Computed values

r2SCAN run on MgZn5Se6 (P-62m, #189) (remark: doubtful) finished: formation energy = -0.77 eV/atom
PBEsol run on Mg4La2NiAu (Amm2, #38) finished: formation energy = -0.36 eV/atom
MACE-MPA-0 (machine-learned potential) run on Cu2SbPS6 (Cm, #8) finished: formation energy = -0.12 eV/atom
r²SCAN+SOC run on Cu7GaSi2 (I4/mmm) (remark: doubtful: it includes the strain energy of another functional's geometry) finished: formation energy = -0.01 eV/atom